First-principles data

(1-ethyl-1,4-cyclohexadiene)(ethylbenzene)ruthenium adsorbed on a full inhibitor layer of bis(dimethylamino)dimethylsilane (bound by SiMe2(NMe2)2 + H* → SiC4H12N* + C2H7N; 2.1 per nm²) on amorphous SiO₂ surface with an OH density of 4.1 nm⁻² (slab cell with a surface area of 1.45 nm²) was studied in transition-state theory on r2SCAN+rVV10 (remark: not checked against measurements; one patch of a glass that a learned potential made; the slab has a lower form; with estimated vibrations), where its Arrhenius activation energy of molecular desorption (250 °C) equals 0.75 eV, its log10 of the prefactor of molecular desorption in s⁻¹ (250 °C) equals 19.1, its log10 of the rate constant of molecular desorption in s⁻¹ (150 °C) equals 10.2, its log10 of the rate constant of molecular desorption in s⁻¹ (250 °C) equals 11.9 and its log10 of the rate constant of molecular desorption in s⁻¹ (350 °C) equals 13.0. Aniline adsorbed on Ru(0001)-(2×2)-O (0.25 ML, hcp sites) (slab cell with a surface area of 1.01 nm²) was studied in transition-state theory on optB88-vdW//r2SCAN+rVV10 (remark: not checked against measurements), where its Arrhenius activation energy of molecular desorption (250 °C) equals 1.52 eV, its log10 of the rate constant of molecular desorption in s⁻¹ (150 °C) equals -0.2, its log10 of the rate constant of molecular desorption in s⁻¹ (250 °C) equals 3.2, its log10 of the rate constant of molecular desorption in s⁻¹ (350 °C) equals 5.6 and its log10 of the rate constant of molecular desorption in s⁻¹ (450 °C) equals 7.3.